HSE06 hybrid DFT predicts that tetragonal scandium rhodium silicide ScRh2Si(100) (space group #139) (8.2 Å film) has a work function Φ of 3.8 eV.
PBEsol+D3(BJ) gives the (110) surface of AuSnSb2 (space group I-42d) (4.5 Å film) a work function Φ of 4.7 eV.
MS-B86bl predicts that trigonal Nb3ZrCN3(11-20) (space group #156) (7.6 Å film) has a work function Φ of 3.7 eV.
HISS predicts that an atomically thin sheet of tetragonal nickel gallium selenide Ni5GaSe2 (space group #139) (1 layer) (remark: doubtful) has a work function Φ of 5.3 eV.